First-principles data

orthorhombic MoGeSi [Fdd2] by DFT-PBEsol (remark: without LO-TO splitting) => highest Γ-point phonon frequency 362 cm^-1
trigonal TaVN<sub>2</sub> [P31m] by PBEsol+DMFT => largest paramagnetic-state d-shell local moment at long times 0.121 Bohr magnetons, largest equal-time local magnetic moment of any d shell 1.696 Bohr magnetons, ratio of the quasiparticle effective mass to the band mass 1.220
AuAgInSn3 [Pmm2] by HISS => electronic density of states near the Fermi level (within about 0.4 eV) 0.335 states/eV per atom, ΔH<sub>mix</sub> relative to AuAgIn<sub>4</sub> (P4/mmm) and AuAgSn<sub>4</sub> (P4/mmm) -3.619 meV per atom
orthorhombic NiCu<sub>3</sub> [Pmmm] by EAM (force field) (remark: without LO-TO splitting) => highest Γ-point phonon frequency 289 cm^-1
tetragonal GaAlP<sub>2</sub> [P-4m2], -1.5% uniaxial deformation along [100] by DFT-PBEsol => unit-cell parameter c 5.489 angstrom, density ρ 3.272 g cm⁻³, average nearest-neighbor distance ⟨d<sub>NN</sub>⟩ 2.351 angstrom, shortest bond length from Al to its first coordination sphere 2.354 angstrom, longest center-to-vertex distance in the Al coordination polyhedron 2.363 angstrom, average Poisson strain 0.367 %
hexagonal YZrB<sub>4</sub> [P6/mmm], (2,2) superlattice by DFT-r2SCAN => electronic density of states near the Fermi level (within about 0.4 eV) 0.213 states/eV per atom
MgCd3Te4 [C2/m] by DFT-r2SCAN (remark: doubtful: the cells may differ in a second way, such as a distortion that only some of them made, so their differences needn't come from the stated change) => lowest q = 0 optical phonon frequency ν<sub>opt</sub> (minus sign if imaginary) 26.10 cm^-1
orthorhombic Mo<sub>2</sub>WN<sub>6</sub> [C222] by MACE-MPA-0 (machine-learned potential) => Γ-point frequency of the computational cell's topmost phonon branch 1028 cm^-1, ΔH<sub>mix</sub> relative to WN<sub>2</sub> (P6422) and MoN<sub>2</sub> (P6422) 4.903 meV per atom
tetragonal YCu<sub>3</sub>Ge [P4mm] by DFT-PBEsol => formation energy -0.3 eV/atom
tetragonal PtCd<sub>3</sub> [P4/mmm] by DFT-PBEsol (remark: without LO-TO splitting) => highest Γ-point phonon frequency 154 cm^-1
Hf3Si2 [P4/mbm] by PET-OMat-S (machine-learned potential) (remark: without LO-TO splitting) => highest Γ-point phonon frequency 404 cm^-1
tetragonal Pd<sub>2</sub>CuGa [P4/mmm] by DFT-HSE06 => computed band-gap energy 0.0 eV
tetragonal LaAg<sub>2</sub>Al<sub>2</sub> [I4/mmm], +3% uniaxial deformation along [110] by vdW-DF3-opt2 => electronic density of states near the Fermi level (within about 0.2 eV) 0.571 states/eV per atom, energy relative to the unstrained structure 3.561 meV per atom, stress along the uniaxial loading direction (positive for tension) 1.802 GPa
trigonal CaLaPd<sub>2</sub>As<sub>2</sub> [P-3m1] by DFT-r2SCAN (remark: without LO-TO splitting) => highest Γ-point phonon frequency 222 cm^-1
rhombohedral Ag<sub>2</sub>TeBr<sub>6</sub> [R-3] by HSE06+D3(BJ) => computed min. direct gap 2.994 eV, directionally averaged hole effective mass (harmonic mean) 1.187 m₀, shear modulus (VRH average) 8.84 GPa, Young's modulus E in the Hill approximation 23.19 GPa, C<sub>11</sub> 38.54 GPa, C<sub>12</sub> 18.83 GPa
hexagonal FeGa<sub>2</sub>Al<sub>6</sub> [P-62m] by DFT-PBEsol => volume per atom 15 A^3/atom
monoclinic Y<sub>2</sub>ScPt<sub>6</sub>Pd<sub>3</sub> [C2/m], under biaxial strain of +1.5% in the (010) plane by r2SCAN+SOC => electronic density of states near the Fermi level (within about 0.4 eV) 0.672 states/eV per atom, energy relative to the unstrained structure 7.000 meV per atom, average in-plane stress (tensile positive) 4.429 GPa
monoclinic W<sub>3</sub>SiGe<sub>5</sub> [C2], shear strain of +1.8% between the [001] and [010] directions by HISS+SOC => energy relative to the unstrained structure 1.740 meV per atom, τ<sub>shear</sub> 2.176 GPa
TaPt [P4/nmm], -1.5% biaxial strain in the (100) plane by DFT-HSE06 (remark: without LO-TO splitting) => highest Γ-point phonon frequency 192 cm^-1
trigonal TiPtS<sub>4</sub> [P-3m1], constrained to the TiPtSe<sub>4</sub> lattice by HSE06+D3(BJ) => computed band-gap energy 0.9 eV
SrO2 [P42/mnm] by BEEF-vdW => formation energy -1.9 eV/atom [experiment: SrO2 (I4/mmm): formation enthalpy = -633.4 kJ/mol, or -2.188 eV/atom (298 K)]
tetragonal LaSiAl<sub>3</sub> [I4mm] by DFT-PBEsol (remark: without LO-TO splitting) => highest Γ-point phonon frequency 359 cm^-1
tetragonal CdBeZn<sub>2</sub>O<sub>4</sub> [I-42m] by DFT-PBEsol (remark: without LO-TO splitting) => highest Γ-point phonon frequency 676 cm^-1
orthorhombic Sc<sub>2</sub>HfN [Immm] by DFT-HSE06 => lowest q = 0 optical phonon frequency ν<sub>opt</sub> (minus sign if imaginary) 154.8 cm^-1